Calculated properties

Calculations on a v<sub>Ir</sub> center in iridium (in the lowest form on its migration path) with r2SCAN (remark: the same calculation in PBEsol missed its lab check) yield a diagonal component of the isotropic elastic dipole tensor, P<sub>11</sub> = P<sub>22</sub> = P<sub>33</sub> (positive for lattice expansion) of -12.7 eV.